Computed values

Crystal	Functional	Remark	Upper-bound log10 k(p→∞) at 200 °C, with k in s⁻¹	Upper-bound log10 k(p→∞) at 300 °C, with k in s⁻¹	Upper-bound log10 k(p→∞) at 400 °C, with k in s⁻¹
gas-phase reaction SiMe3(tBu) → SiMe3 + tBu	a collision-limit estimate on r2SCAN-D4//PBE0-D3(BJ)	not checked against measurements	-12.9	-7.1	-3.0
gas-phase reaction Co(iPrCp)2 → Co(iPrCp) + iPrCp	a collision-limit estimate on ωB97M(2)//PBE0-D3(BJ)	not checked against measurements; far from the other functionals; a ground state's spin is unsure	-30.1	-21.0	-14.6